Simulation summary

r2SCAN+D4 gives CuGa3Sb2Se2 (No. 115) a volume per atom of 25 Å³ per atom. DFT-r2SCAN predicts that Sn3Ge3Se4Te2 (No. 8) has a volume per atom of 28 Å³ per atom. DFT-r2SCAN predicts that CaNiC (No. 131) has a volume per atom of 16 Å³ per atom. DFT-HSE06 predicts that ZrGaCd2 (I4/mmm) has a volume per atom of 21 Å³ per atom. DFT-PBEsol gives GaAl2As2Bi (I-4m2) a volume per atom of 26 Å³ per atom. DFT-PBEsol gives MgGeZn3O5 (No. 44) a volume per atom of 13 Å³ per atom. r2SCAN+SOC gives NbW3 (No. 71) (at 4 GPa) a volume per atom of 16 Å³ per atom. PET-OMat-S (machine-learned potential) gives CSi7 (R3) a volume per atom of 16 Å³ per atom. DFT-r2SCAN gives TlGaCl6 (No. 148) a volume per atom of 24 Å³ per atom. DFT-r2SCAN predicts that HgRhF6 (No. 148) has a volume per atom of 14 Å³ per atom. DFT-PBEsol predicts that TiSi2C3 (No. 186) (+3% uniaxial strain along [0001]) has a volume per atom of 11 Å³ per atom. r2SCAN+SOC predicts that Ta3C2 (P-3m1) has a volume per atom of 13 Å³ per atom.